Computed values

crystal	case	functional	remark	result
Ti adatom on bare ZrN(100)	-	RPBE	the same calculation in r2SCAN+rVV10 missed its lab check on metal adatoms; the program warned about an electronic state	ΔE_ads from the free atom (negative = exothermic) -2.844 eV
gaseous La(SiMe3)Cl2	name: dichloro(trimethylsilyl)lanthanum	binary-encounter-Bethe (BEB) theory on G0W0 levels//ωB97X-D3(BJ)	not checked against measurements	total EI cross section (8 eV) 0.0696 Å²; total EI cross section (10 eV) 0.739 Å²; total EI cross section (12 eV) 2.01 Å²; total EI cross section (15 eV) 5.70 Å²; total EI cross section (20 eV) 12.0 Å²; total EI cross section (30 eV) 20.0 Å²
amorphous InZnO_x (In/Zn = 2/1)	O atom (bonded to 4 In; 3.50 Å from the defect) at interstitial H (charge -1; as H on metal; nearest metals In at 1.9 Å, In at 2.0 Å, Zn at 2.5 Å, Zn at 2.8 Å and In at 3.0 Å)	LAK on r2SCAN geometries	such values missed their lab check; a learned potential made the glass; usually not the lowest form at this charge	oxygen-17 quadrupolar coupling C_Q 1.26 MHz
As adatom on free-standing monolayer 2H-WSe2	-	rev-vdW-DF2	the same atoms are lower as another defect; such values missed their lab check	(+1/0) donor level above the valence band 0.12 eV; (+1/0) donor level below the conduction band 1.47 eV; position of the +1/0 defect transition level relative to E_vac -5.19 eV; (0/-1) acceptor level above the valence band 1.23 eV; (0/-1) acceptor level below the conduction band 0.37 eV; position of the 0/-1 defect transition level relative to E_vac -4.08 eV